[r2SCAN+rVV10//rev-vdW-DF2] elementary step Mo(CH2CHCH2)* + * → Mo(CH2CHCH)* + H* on Mo(110) (remark: the same calculation in rev-vdW-DF2 missed its lab check): activation barrier from the adsorbed reactant = 0.89 eV
[optB88-vdW//rev-vdW-DF2] Zn(C2H5)–acac bond cleavage in Zn(C2H5)(acac)*, leaving Zn(C2H5)* and acac*, on Ru(0001), acac: acetylacetonate (remark: the same calculation in rev-vdW-DF2 missed its lab check): activation barrier from the adsorbed reactant = 0.09 eV, energy of the transition state relative to the gas-phase reactant = -2.38 eV